Computed values

Q: What does PBE0-D3(BJ)/SMD//B3LYP-D4 give for the aqueous oxidation of the Si-Si bond of Si(GeH3)2(OH)-SiH3 (a cluster model of SiGe) by HO2⁻ (explicit solvation by 3 extra waters, 1 molar etchant, oxidation in more than one elementary step) (remark: this method missed its lab check)?
A: The Δ‡G at 25 °C (greatest increase from the reactants or any preceding local minimum) is 46.5 kJ mol⁻¹ and the base-10 logarithm of the per-bond Eyring rate in s⁻¹ at 25 °C and an etchant concentration of 1 mol L⁻¹ is 4.6.

Task: estimate the DLPNO-CCSD(T)/CBS//B3LYP-D4 plus ωB97M-V/SMD solvation result for Si–Sn bond cleavage in SiH₂(OH)-SnH₃ (a cluster model of SiGeSn) by OH⁻ in aqueous solution (extra explicit waters: 3, etchant: 1 M, mechanism: associative) (remark: this method missed its lab check; the change with temperature is unreliable).
Answer: base-10 logarithm of the per-bond Eyring rate in s⁻¹ at 80 °C and an etchant concentration of 1 mol L⁻¹ 3.7

Task: estimate the r²SCAN result for an O atom (bonded to 1 In, 2 Ga and 1 Zn; 3.99 Å from the defect) at interstitial H (charge +1; as a hydroxyl; nearest metals Zn at 2.4 Å, In at 2.5 Å, In at 2.8 Å, Ga at 2.9 Å and Zn at 2.9 Å) in amorphous In-Ga-Zn oxide (In:Ga:Zn = 1:3:2) (remark: such values missed their lab check; a learned potential made the glass).
Answer: ¹⁷O C_Q -2.19 MHz and EFG asymmetry parameter η 0.58

Task: estimate the r2SCAN-D4/SMD//B3LYP-D4 result for the oxidation of the Si–H bond in the SiGe cluster model Si(GeH₃)F₂–H by HO₂⁻ in water (explicit solvation by 3 extra waters, 1 molar etchant, oxidation in more than one elementary step) (remark: this method missed its lab check; the change with temperature is unreliable).
Answer: base-10 logarithm of the per-bond Eyring rate in s⁻¹ at 80 °C and an etchant concentration of 1 mol L⁻¹ 7.5

Q: What does r2SCAN+rVV10 give for the reaction 1/2 H2(g) → H(surface) on RuAl(110) surface carrying 16.0 adsorbed hydrogen atoms per nm², with no adsorbates beforehand (in-plane supercell area: 1.00 nm2) (remark: this method missed its lab check; r2SCAN+rVV10's magnetism here may be an artefact)?
A: The ΔEr averaged over coverage from 0 to this value is -0.65 eV and the mean reaction energy between 12.0 nm⁻² and this coverage is -0.46 eV.

Task: estimate the PBEsol on r2SCAN geometries result for Ag migration by the interstitial mechanism in Ta2C (P-3m1) (remark: not checked against measurements; a lower, disordered structure isn't counted).
Answer: migration energy in the (001) plane 2.85 eV, upper bound on the 3D migration barrier 3.34 eV and solution energy at the highest saddle point, relative to bulk Ag 10.84 eV

Task: estimate the r²SCAN result for interstitial H in In1 P1 (charge +1, C3v symmetry, local vibrational mode: the 2nd highest of 4 found about its light atoms, a bend or wag of H across its bond to P, 2-fold degenerate) (remark: further local modes may be missing).
Answer: fractional contribution of the defect's hydrogen atom to the kinetic energy of the mode 0.73 and mode KE fraction on one P (1.42 Å from defect H) 0.20

Q: What does rev-vdW-DF2//r2SCAN+rVV10 give for the reaction PH2* → PH* + H* (decomposition of an adsorbed fragment; the group's H moves to a surface Si atom that is two bonds from its site, and its P atom bonds to a surface Si atom that is bonded to its site) at the two atoms of one dimer (Si-PH2 and Si-H) on otherwise clean Si(001)-2×1, strained by +1.5% in its plane (2.44 nm² cell) (remark: r2SCAN+rVV10 missed its lab check on barriers; a bare dimer is flat rather than buckled in some state; a spin crossing wasn't calculated; on this stretched face a flat dimer may be lower)?
A: The forward activation energy is 0.97 eV and the barrier for the reverse reaction is 0.98 eV.

Task: estimate the ωB97M(2)//PBE0-D3(BJ) result for the gas-phase reaction GeMe3(OiPr) → GeMe3(OH) + propene (remark: not checked against measurements).
Answer: reaction enthalpy at 298 K 63.6 kJ mol⁻¹

Q: What does r2SCAN+rVV10 give for a neutral Zn atom on Ga's site in bare GaP (001) slab with a mixed-dimer 2×4 reconstruction (2.36 nm² simulation cell)?
A: The average bond length between Zn in the outermost atomic layer and its host neighbors is 2.43 Å, the mean length of the Zn atom's bonds to the host (in the second atomic layer (a fourfold site next to one cation)) is 2.42 Å, the mean length of the Zn atom's bonds to the host (in the second atomic layer (a fourfold site next to two cations)) is 2.46 Å, the mean length of the Zn atom's bonds to the host (in the second atomic layer (a threefold site next to one cation)) is 2.46 Å, the mean length of the Zn atom's bonds to the host (in the fourth atomic layer) is 2.40 Å and the average Zn–host bond length for Zn in the sixth atomic layer is 2.35 Å.

Task: estimate the LAK on r2SCAN geometries result for an O atom (bonded to 2 In, 1 Ga and 1 Zn; 2.84 Å from the defect) at an O vacancy holding one H (charge -1; as H on metal; the missing O was bonded to 1 In, 1 Ga and 1 Zn; nearest metals In at 1.7 Å, In at 2.0 Å, In at 2.3 Å, Zn at 2.3 Å and Zn at 3.7 Å) in amorphous In-Ga-Zn oxide (In:Ga:Zn = 5:1:6) (remark: such values missed their lab check; a learned potential made the glass; the structure isn't a minimum in HSE06; metals trap two of the electrons, and in HSE06 such forms are almost never as stable as charge +1).
Answer: ¹⁷O C_Q 2.99 MHz

Task: estimate the r2SCAN-D4//ωB97X-D3(BJ) result for the gas-phase ion-pair formation e⁻ + BMe2Cl → BMeCl⁺ + CH3⁻ + e⁻ (remark: not checked against measurements).
Answer: minimum energy thermochemically required for the reaction at 0 K 11.05 eV